Compound & System & Method & Remark & Result \\
\hline
Ru(PF$_{3}$)* ⟶ Ru* + PF$_{3}$* dissociation on the mixed Al/Ru-terminated (110) facet of RuAl & - & RPBE//rev-vdW-DF2 & - & forward activation barrier from the adsorbed reactant 0.35 eV \\
CH$_{3}$CHCHNCH$_{3}$* → CH$_{3}$CCHNCH$_{3}$* + H* on θ-CuAl$_{2}$(101) (Al/Cu-terminated) & - & RPBE//rev-vdW-DF2 & - & forward activation barrier from the adsorbed reactant 1.13 eV \\
reaction Mo((CH3)3CN)2(N(CH3)2)2* → Mo((CH3)3CN)2(CH3NCH2)(N(CH3)2)* + H* on Mo(321) precovered with 1.8 (CH3)3CN per nm² & cell cross-section 1.67 nm^2 & optB88-vdW//rev-vdW-DF2 & the same calculation in rev-vdW-DF2 missed its lab check on clean surfaces' barriers; it may split as it lands & forward activation barrier from the adsorbed reactant 0.80 eV \\
Rh(CH$_{2}$CHCH$_{2}$)$_{3}$* → Rh(CH$_{2}$CHCH$_{2}$)$_{2}$(CH$_{2}$CHCH)* + H* on Rh(211) precovered with 11.2 H/nm² & cell cross-section 1.78 nm^2 & r2SCAN+rVV10//rev-vdW-DF2 & the same calculation in rev-vdW-DF2 missed its lab check on clean surfaces' barriers; only an estimate, as no saddle converged; the slab's lower magnetic state isn't used & forward activation barrier from the adsorbed reactant 0.28 eV; change in transition-state energy from the clean surface, with both energies relative to the gas 1.49 eV \\
AlCl3* → AlCl2* + Cl* on Ti-precovered, Al-terminated Al3Ti(110) (17.9 Ti/nm²) & lateral cell area: 1.4 nm² & r2SCAN+rVV10//rev-vdW-DF2 & the same calculation in rev-vdW-DF2 missed its lab check on clean surfaces' barriers; the surface itself rearranges; may include the slab's own magnetism; the program warned about an electronic state; an adsorbed state may be short-lived; it may split as it lands & forward activation barrier from the adsorbed reactant 0.13 eV \\
the reaction Co(CO)3(NO)* → Co(CO)2(NO)* + CO* on Si-terminated CoSi2(111) precovered with 8.1 Cl per nm² & 1.12 nm² cell & rev-vdW-DF2 & this method missed its lab check on clean surfaces' barriers; the surface itself rearranges & forward activation barrier from the adsorbed reactant 1.61 eV; TS energy vs. gas-phase reactant 1.32 eV \\
elementary step AlFI$_{2}$* + * → AlI$_{2}$* + F* on Ni$_{2}$Al$_{3}$(10$\bar{1}$1) with Al termination & - & RPBE//rev-vdW-DF2 & - & forward activation barrier from the adsorbed reactant 0.43 eV; TS energy vs. gas-phase reactant -1.52 eV \\
the reaction HCHO* → HCO* + H* on Ru(0001) precovered with 2.9 CH2CHCH2 per nm² & 1.02 nm² cell & rev-vdW-DF2 & this method missed its lab check on clean surfaces' barriers & forward activation barrier from the adsorbed reactant 0.15 eV; change in transition-state energy from the clean surface, with both energies relative to the gas -0.08 eV \\